Simulation summary

## BePbSb₂ (beryllium lead antimonide) [I4̄2d], (100) biaxial strain, ε∥ = +2%, ε⊥ = 0
PET-OMAD-S (machine-learned potential) results
strain-induced change in total energy: 6.736 meV per atom
mean in-plane normal stress in the tension-positive convention: 1.817 GPa

## In3Ga2P2Sb3 [C2], +1.6% biaxial strain in the (010) plane
PBEsol results
remark: doubtful: the gap is so narrow that the bands may be crossed or inverted
calculated energy band gap: 0.02 eV

## Hf-In-Ga compound HfIn₂Ga [I4̄m2]
HSE06 results
lowest zone-centre optic mode frequency (negative when imaginary): 57.84 cm⁻¹

## BiLaO₂Se [I4mm]
MACE-MPA-0+D3(BJ) (machine-learned potential) results
lowest zone-centre optic mode frequency (negative when imaginary): 55.88 cm⁻¹

## Mg2CdHgTe4 [P3m1], -2% biaxial strain in the (0001) plane
HSE06 results
lattice parameter along the a axis: 4.518 Å
unit-cell parameter c: 15.27 Å
crystallographic density Dx: 5.366 g cm⁻³
nearest-neighbor distance averaged over all atoms: 2.793 Å
shortest Te–neighbor distance in the first coordination shell: 2.778 Å
maximum first-shell Te–neighbour separation r_max: 2.837 Å

## MgLaPd2Si [I-4m2]
TM results
enthalpy of formation: -0.66 eV per atom

## Zr2VN [Immm]
PET-MAD-S 1.6 (machine-learned potential) results
GH: 62.72 GPa
Young's modulus (Voigt–Reuss–Hill average): 161.8 GPa
νH: 0.290
speed of sound (longitudinal, polycrystalline): 5.782 km s⁻¹
S-wave velocity of the polycrystalline material: 3.146 km s⁻¹
elastic Debye temperature θD: 412.9 K

## CuZnSb (copper zinc antimonide) [Cmcm], same cell size and shape as CuZnBi
HSE06 results
calculated energy band gap: 0.00 eV

## InGaSSe [Cm]
rVV10 results
orientationally averaged effective hole mass (harmonic average): 0.149 m_e

## Sc2Co5IrB4 [Cmmm]
RPA@r2SCAN results
enthalpy of formation: -0.47 eV per atom

## PbSnS2 [R-3m]
r2SCAN+rVV10+SOC results
atomic volume: 25.0 Å^3/atom

## RbRhSe₂ (rubidium rhodium selenide) [R3̄m]
rev-vdW-DF2 results
electron effective mass m*: 0.27 m_e